Computed values

Formula	Symmetry	Functional	Plasma frequency [eV]	Rms Fermi velocity [×10⁵ m/s]	Resistivity times mean free path [×10⁻¹⁶ Ω m²]	Lowest plasma frequency [eV]	Highest plasma frequency [eV]	Resistivity times mean free path along best axis [×10⁻¹⁶ Ω m²]
AgTa<sub>4</sub>Se<sub>6</sub>S<sub>2</sub>	C2/m, monoclinic	r2SCAN+rVV10	2.03	3.11	38.4	0.57	3.12	16.8